[r2SCAN meta-GGA] interstitial B at the metastable form of the Σ5 (310)[001] symmetric tilt grain boundary in θ-CuAl2, most favorable interstitial site, 1 solute per 0.91 nm² of boundary (remark: not checked against measurements): ΔE_seg (bulk interstitial reference in CuAl2, negative = segregation favored) = -0.77 eV